Computed values

compound	symmetry	case	functional	remark	result
BaPd₂As₂	P4/mmm, No. 123	-	LAK	-	density of states N(E) averaged over approximately EF ± 0.4 eV 0.342 states/eV per atom
Ga₂Al₃P₄As	Cm, No. 8	-	DFT (r2SCAN)	doubtful	me* 0.34 m_0
Ba2AlTaO6	P4/mmm	-	DFT (LDA)	-	lattice parameter a 3.976 Å; c 7.935 Å
calcite-type scandium borate	-	zinc substitutional on boron, substitution level 1/8	MACE-MPA-0 (machine-learned potential)	-	energy of substitution 4.75 eV